[HSE06 on r²SCAN geometries] amorphous InGaZnO4 with a low mass density of 5.53 g cm⁻³, O atom (bonded to 2 In and 2 Zn; 3.95 Å from the defect) at interstitial H (charge -1; as a hydroxyl; nearest metals Zn at 2.4 Å, Zn at 2.5 Å, Zn at 2.6 Å, In at 3.3 Å and Ga at 3.4 Å) (remark: such values missed their lab check; a learned potential made the glass; it may ionize in a larger cell; metals trap two of the electrons, and in HSE06 such forms are almost never as stable as charge +1; includes a lasting rearrangement of the glass): quadrupole coupling C_Q of ¹⁷O = 1.98 MHz
[r²SCAN] amorphous oxide with a metal composition of In:Ga:Zn = 4:2:3, O atom (bonded to 3 In; 2.60 Å from the defect) at an O vacancy holding two H (charge 0; as two H on metals; the missing O was bonded to 3 In; nearest metals In at 2.0 Å, In at 2.2 Å, In at 2.3 Å, Ga at 3.0 Å and Zn at 3.1 Å) (remark: such values missed their lab check; a learned potential made the glass): quadrupole coupling C_Q of ¹⁷O = 5.39 MHz, field-gradient asymmetry η = 0.39
[LAK on r²SCAN geometries] amorphous InGaO_x (In/Ga = 1/1), O atom (bonded to 2 In and 1 Ga at 1.89 to 2.14 Å), defect-free, quenched sample 4 (remark: such values missed their lab check; a learned potential made the glass): quadrupole coupling C_Q of ¹⁷O = 4.41 MHz
[r²SCAN] amorphous oxide with a metal composition of In:Ga:Zn = 4:1:1, O atom (bonded to 3 In and 1 Zn; 3.80 Å from the defect) at an O vacancy holding one H (charge +1; as H on metal; the missing O was bonded to 3 In and 1 Zn; nearest metals Zn at 1.9 Å, In at 2.1 Å, In at 2.2 Å, In at 2.4 Å and In at 3.6 Å) (remark: such values missed their lab check; a learned potential made the glass): quadrupole coupling C_Q of ¹⁷O = -2.64 MHz, field-gradient asymmetry η = 0.84
[r²SCAN with semicore states] amorphous InGaO_x (In/Ga = 2/1), O atom (bonded to 1 In and 2 Ga at 1.84 to 2.18 Å), defect-free, quenched sample 1 (remark: such values missed their lab check; a learned potential made the glass): quadrupole coupling C_Q of ¹⁷O = 3.88 MHz